DFT results

| formula | space group | functional | 3p orbital population per S atom (occupied states) | occupied S 3p band centre relative to the VBM [eV] | 2p orbital population per O atom (occupied states) | occupied O 2p band centre relative to the VBM [eV] |
|---|---|---|---|---|---|---|
| trigonal CrGdSO<sub>6</sub> | #163 | r²SCAN+U | 1.3 | -7.95 | 4.9 | -3.73 |